Calculated properties

transition-state theory on HSE06-D3(BJ)//r2SCAN+rVV10 gives ZrCl4 adsorbed on a full inhibitor layer of (dimethylamino)trimethylsilane (bound by SiMe3(NMe2) + H* → SiC3H9* + C2H7N; 2.8 per nm²) on amorphous SiO2 with 4.1 OH per 100 Å² of surface (surface cell area 1.45 nm², p = 10 Pa) (remark: not checked against measurements; one patch of a glass that a learned potential made; the slab has a lower form; with estimated vibrations) a base-10 logarithm of the equilibrium fractional coverage of the intact adsorbate at 250 °C, without reactions of -6.5.